Calculated properties

Within DFT (PBEsol), EuGa in C2/m is found to have a lattice constant a of 10.55 Å, a lattice constant b of 6.907 Å, a lattice constant c of 5.286 Å, a density of 7.702 g/cm³, a mean distance to the nearest neighbour of 2.921 Å and a β of the conventional cell of 97.09 °.

Within HSE06 hybrid DFT, Ba₂Pt in R3̄m is found to have a density of states within about 0.2 eV of the Fermi level of 0.449 states/eV per atom and a mean Fermi velocity of 4.953 10⁵ m/s.